Simulation summary

## threefold-coordinated N with a dangling bond (bonded to two Si and one Ga) near Si3N4/GaN interfaces on polar GaN faces, 1.3 Å from the Ga-face GaN (0001) interface (interface 1) into the amorphous Si3N4
HISS results
remark: one site in one model; shallow levels aren't counted; the carrier is trapped on other atoms nearby
lowest-energy charge state with the Fermi level at the GaN valence band edge: 1 e
stable charge state for the Fermi level at the GaN conduction band minimum: -1 e